DFT results

a-Si3N4 with 4.3 NH2/nm² and 4.3 NH/nm², reaction N-[C6H12BO2]* + Ru(EtCp)2 → N-Ru(EtCp)* + [C6H12BO2]EtCp (Ru(EtCp)2 = bis(ethylcyclopentadienyl)ruthenium) at a full inhibitor layer of pinacolborane (bound by HBpin + H* → BC6H12O2* + H2; 1.7 per nm²), 1.16 nm² cell, gas at 10 Pa by transition-state theory on HSE06-D3(BJ)//r²SCAN+rVV10 (remark: not checked against measurements; from a constrained structure, not a true saddle; its edge-sharing tetrahedra may be unusually reactive; one patch of a glass that a learned potential made; the slab has a lower form; with estimated vibrations) → log10 k_fwd (k_fwd in s⁻¹, adsorbed reactant) at 250 °C -48.6
a-HfO2 (6.7 OH/nm²), reaction O-[C2H6ClSi]* + Hf(NMe2)4 → O-Hf(NMe2)3* + [C2H6ClSi]NMe2 (Hf(NMe2)4 = tetrakis(dimethylamido)hafnium) at a full inhibitor layer of dichlorodimethylsilane (bound by SiMe2Cl2 + H* → SiC2H6Cl* + HCl; 3.3 per nm²), less one molecule per cell,, 1.19 nm² cell by ωB97M-V//r²SCAN+rVV10 (remark: not checked against measurements; an unconfirmed saddle; one patch of a glass that a learned potential made) → energy of the transition state with respect to the separated reactants 0.71 eV, energy barrier with respect to the adsorbed state 1.59 eV
clean Mo(110) surface, reaction C11H19O2* + H2 → Hthd + H* at a full inhibitor layer of 2,2,6,6-tetramethyl-3,5-heptanedione (enol) (bound by Hthd → C11H19O2* + ½ H2; 1.3 per nm²), 1.54 nm² cell by optB88-vdW//r²SCAN+rVV10 (remark: r2SCAN+rVV10 missed its lab check on layers' densities and losses) → energy of the adsorbed products relative to the separated reactants 0.30 eV, reaction energy from the separated reactants to the separated products 2.92 eV, energy required to desorb the gaseous product 2.62 eV
clean Cu(111) surface, reaction [C6H5N]H* + Cu(hfac)2 → [C6H5N]Cu(hfac)* + Hhfac (Cu(hfac)2 = bis(hexafluoroacetylacetonato)copper) at a full inhibitor layer of aniline (bound by aniline → C6H6N* + ½ H2; 5.4 per nm²), 1.48 nm² cell, gas at 10 Pa by transition-state theory on rev-vdW-DF2//r²SCAN+rVV10 (remark: not checked against measurements; a lower path may exist; crowded by its periodic images; from a constrained structure, not a true saddle; the final products' energy is unknown; with estimated vibrations) → base-10 logarithm of the per-site net rate in s⁻¹ at 150 °C, assuming no competing reactions -62.7, base-10 logarithm of the per-site net rate in s⁻¹ at 250 °C, assuming no competing reactions -50.9, base-10 logarithm of the per-site net rate in s⁻¹ at 350 °C, assuming no competing reactions -42.9
bare CoSi2(111) slab with a Si-Co-Si top trilayer, reaction Ru(tmm)(CO)3 → Ru(tmm)(CO)2* + CO* (with further changes of bonds; Ru(tmm)(CO)3 = tricarbonyl(trimethylenemethane)ruthenium), 1.10 nm² cell, gas at 10 Pa by transition-state theory on optB88-vdW//r²SCAN+rVV10 (remark: r2SCAN+rVV10 missed its lab check on sticking probabilities; a higher saddle may lie on the way; a lower path may exist; a lower, reacted state exists; includes a rearrangement of the surface; the adsorbed molecule has a nearly broken bond) → Arrhenius Ea of the reaction from the adsorbed state at 250 °C 0.95 eV, log10 k_fwd (k_fwd in s⁻¹, adsorbed reactant) at 250 °C 4.3, log10 of the forward rate per site in s⁻¹ at 250 °C, ignoring the reverse reaction 3.9
disordered RuO2 layer with 3.8 OH per nm² on Ru(0001), modelling ruthenium's native oxide, vs. non-crystalline SiO2 with 4.1 OH per nm², initial uptake of dicarbonyl(cyclopentadienyl)(ethyl)ruthenium with no inhibitor, precursor at 10 Pa by transition-state theory on rev-vdW-DF2//r²SCAN+rVV10 (no better than guessing on published processes) (remark: this method missed its lab check on sticking probabilities; first steps on ideal surfaces, not a film's selectivity; one patch of a glass that a learned potential made; the limits are for a further step that takes 1 s or no time; the slab has a lower form; this approach missed its lab check on selectivity; uptake on SiO2 is rough) → log₁₀ of uptake rate on oxidized Ru over SiO2 (lower limit, 150 °C) 3.2, log₁₀ of uptake rate on oxidized Ru over SiO2 (lower limit, 250 °C) 0.0, log₁₀ of uptake rate on oxidized Ru over SiO2 (lower limit, 350 °C) -2.1, upper limit of log10 of the uptake rate on oxidized Ru over that on SiO2 at 150 °C 4.4, upper limit of log10 of the uptake rate on oxidized Ru over that on SiO2 at 250 °C 3.6, upper limit of log10 of the uptake rate on oxidized Ru over that on SiO2 at 350 °C 3.0
bare Ru(0001), tricarbonyl(trimethylenemethane)ruthenium adsorbed on a full inhibitor layer of diethyl disulfide (bound by Et2S2 → 2 C2H5S*; 2.5 per nm²), less one molecule per cell,, 1.57 nm² cell by transition-state theory on r²SCAN+rVV10 (remark: not checked against measurements; with estimated vibrations) → activation energy for molecular desorption from the Arrhenius equation at 250 °C 1.58 eV, base-10 logarithm of the Arrhenius A factor for non-dissociative desorption in s⁻¹ at 250 °C 18.2, log10 of the rate constant for non-dissociative desorption in s⁻¹ at 150 °C -0.6, log10 of the rate constant for non-dissociative desorption in s⁻¹ at 250 °C 3.0, log10 of the rate constant for non-dissociative desorption in s⁻¹ at 350 °C 5.4
model Ru native oxide: disordered RuO2 overlayer on Ru(0001), 3.8 OH per nm², reaction O-H* + Hf(NMe2)4 → O-Hf(NMe2)3* + HNMe2 (Hf(NMe2)4 = tetrakis(dimethylamido)hafnium) at a full inhibitor layer of bis(dimethylamino)dimethylsilane (bound by SiMe2(NMe2)2 + H* → SiC4H12N* + C2H7N; 1.9 per nm²), 1.57 nm² cell by optB88-vdW//r²SCAN+rVV10 (remark: not checked against measurements; its electronic state is in doubt; one patch of a glass that a learned potential made) → energy of the adsorbed products relative to the separated reactants -1.17 eV, reaction energy from the separated reactants to the separated products -1.62 eV
2×1 reconstruction of Si(100) with one OH and one H coadsorbed on each dimer and OH at the same end of every dimer in a row, reaction Ru(tmm)(CO)3 → Ru(tmm)(CO)2* + CO (Ru(tmm)(CO)3 = tricarbonyl(trimethylenemethane)ruthenium) at a full inhibitor layer of (dimethylamino)trimethylsilane (bound by SiMe3(NMe2) + H* → SiC3H9* + C2H7N; 3.4 per nm²), less one molecule per cell,, 1.18 nm² cell, gas at 10 Pa by transition-state theory on optB88-vdW//r²SCAN+rVV10 (remark: not checked against measurements; from a constrained structure, not a true saddle; with estimated vibrations) → Arrhenius Ea of the reaction from the adsorbed state at 250 °C 1.92 eV, log10 k_fwd (k_fwd in s⁻¹, adsorbed reactant) at 250 °C -5.3, log10(k_rev/s⁻¹) at 250 °C 11.7, log10 of the reaction probability at 250 °C -14.6
bare W(110), reaction Mo(NMe2)4 → C8H23MoN4* + H* (by C-H scission; Mo(NMe2)4 = tetrakis(dimethylamido)molybdenum) at a full inhibitor layer of aniline (bound by aniline → C6H6N* + ½ H2; 2.7 per nm²), 1.48 nm² cell by rev-vdW-DF2//r²SCAN+rVV10 (remark: not checked against measurements; the inhibitors move aside, over an unknown barrier) → energy of the transition state with respect to the separated reactants 0.35 eV, energy barrier with respect to the adsorbed state 1.06 eV, transition-state energy difference between the inhibited and uninhibited surfaces (inhibited − uninhibited, each at its best site) 4.17 eV, energy of the adsorbed products relative to the separated reactants -0.13 eV
a-InGaZnO4 (6.9 OH/nm²), (cyclopentadienyl)tris(dimethylamido)hafnium adsorbed, 1.16 nm² cell by transition-state theory on r²SCAN+rVV10 (remark: not checked against measurements; one patch of a glass that a learned potential made; the slab has a lower form) → activation energy for molecular desorption from the Arrhenius equation at 250 °C 2.42 eV, base-10 logarithm of the Arrhenius A factor for non-dissociative desorption in s⁻¹ at 250 °C 22.8, log10 of the rate constant for non-dissociative desorption in s⁻¹ at 150 °C -6.0, log10 of the rate constant for non-dissociative desorption in s⁻¹ at 250 °C -0.5, log10 of the rate constant for non-dissociative desorption in s⁻¹ at 350 °C 3.3, log10 of the rate constant for non-dissociative desorption in s⁻¹ at 450 °C 5.9
wz-CoO(0001) with 5.7 bridging OH nm⁻², as a model of the native oxide on cobalt, tetrakis(dimethylamido)hafnium adsorbed on a full inhibitor layer of (dimethylamino)trimethylsilane (bound by SiMe3(NMe2) + H* → SiC3H9* + C2H7N; 2.8 per nm²), 1.40 nm² cell by transition-state theory on HSE06-D3(BJ)//r²SCAN+rVV10 (remark: not checked against measurements; with estimated vibrations) → log10 of the rate constant for non-dissociative desorption in s⁻¹ at 150 °C 12.8
a-Ta2O5 (4.7 OH/nm²), tricarbonyl(trimethylenemethane)ruthenium adsorbed on a full inhibitor layer of butylphosphonic acid (bound by BuPO3H2 + OH* → PC4H10O3* + H2O; 4.7 per nm²), less one molecule per cell,, 1.27 nm² cell, gas at 10 Pa by transition-state theory on ωB97M-V//r²SCAN+rVV10 (remark: not checked against measurements; one patch of a glass that a learned potential made; the reference layer relaxed to a lower form; the slab has a lower form; with estimated vibrations) → log10(equilibrium coverage) of the molecularly adsorbed species at 250 °C, as a fraction of sites and with reactions neglected -7.3
a-SiO2 (4.1 OH/nm²), tetrakis(dimethylamido)hafnium adsorbed on a full inhibitor layer of (dimethylamino)dimethyl(octyl)silane (bound by SiMe2(nOct)(NMe2) + H* → SiC10H23* + C2H7N; 2.8 per nm²), 1.45 nm² cell by rev-vdW-DF2//r²SCAN+rVV10 (remark: not checked against measurements; one patch of a glass that a learned potential made; the slab has a lower form) → non-dissociative adsorption energy (negative if bound) -0.88 eV
a-Al2O3 (7.2 OH/nm²), reaction O-[C4H12NSi]* + MoO2(acac)2 → O-MoO(acac)2(O[C4H12NSi])* (MoO2(acac)2 = bis(acetylacetonato)dioxomolybdenum) at a full inhibitor layer of bis(dimethylamino)dimethylsilane (bound by SiMe2(NMe2)2 + H* → SiC4H12N* + C2H7N; 1.8 per nm²), 1.11 nm² cell by optB88-vdW//r²SCAN+rVV10 (remark: not checked against measurements; crowded by its periodic images; one patch of a glass that a learned potential made; the slab has a lower form) → energy barrier with respect to the adsorbed state 2.52 eV
clean TiN(100) surface, reaction Ru(EtCp)(NC4H4) → Ru(NC4H4)* + EtCp* (Ru(EtCp)(NC4H4) = (ethylcyclopentadienyl)(pyrrolyl)ruthenium), 1.16 nm² cell by optB88-vdW//r²SCAN+rVV10 (remark: not checked against measurements) → energy of the adsorbed products relative to the separated reactants -1.65 eV
clean Co(0001) surface, reaction C4H7O* + H2O → butanal + OH* at a full inhibitor layer of butanal (bound by butanal → C4H7O* + ½ H2; 6.1 per nm²), 1.47 nm² cell by optB88-vdW//r²SCAN+rVV10 (remark: r2SCAN+rVV10 missed its lab check on layers' densities and losses) → energy of the adsorbed products relative to the separated reactants 0.84 eV, ΔE, separated reactants → separated products, annealed surface 0.57 eV
uncovered cubic TaN(100) in a distorted form, MoO2Cl2 adsorbed on a full inhibitor layer of acetic acid (bound by AcOH → C2H3O2* + ½ H2; 5.2 per nm²), 1.54 nm² cell by transition-state theory on rev-vdW-DF2//r²SCAN+rVV10 (remark: not checked against measurements; the adsorbed precursor is ionized, so this holds only at about one per cell; the ideal slab's distortion is peculiar to this cell; with estimated vibrations) → activation energy for molecular desorption from the Arrhenius equation at 400 °C 0.70 eV, log10 of the rate constant for non-dissociative desorption in s⁻¹ at 250 °C 9.7, log10 of the rate constant for non-dissociative desorption in s⁻¹ at 400 °C 11.2, log10 of the rate constant for non-dissociative desorption in s⁻¹ at 550 °C 12.1
amorphous MoO3 with 4.1 OH per nm² (a model of molybdenum's native oxide), MoO2Cl2 adsorbed on a full inhibitor layer of pyridine (bound by pyridine → C5H4N* + H*; 2.0 per nm²), 1.46 nm² cell by transition-state theory on rev-vdW-DF2//r²SCAN+rVV10 (remark: not checked against measurements; a structure isn't fully relaxed; its electronic state is in doubt; one patch of a glass that a learned potential made; with estimated vibrations) → activation energy for molecular desorption from the Arrhenius equation at 400 °C 1.58 eV, log10 of the rate constant for non-dissociative desorption in s⁻¹ at 250 °C 2.4, log10 of the rate constant for non-dissociative desorption in s⁻¹ at 400 °C 5.8, log10 of the rate constant for non-dissociative desorption in s⁻¹ at 550 °C 8.0